According to r2SCAN+rVV10, a surface Al atom (bonded to 6 Ni and 3 Al, and to O of the adsorbate; 0.2 Å above the adsorbate-free surface's top heavy atom) beside intact adsorbed Ti(OMe)4 on bare NiAl(110) surface (coverage 1.08 per nm²) has a shortest Al–Ni bond length of 2.50 Å, a maximum bond distance r_max(Al–Ni) of 2.65 Å, an Al-Al bond length (min) of 2.85 Å, a longest Al–Al bond of 3.02 Å and a length of the Al-O bond to the adsorbed species of 1.84 Å.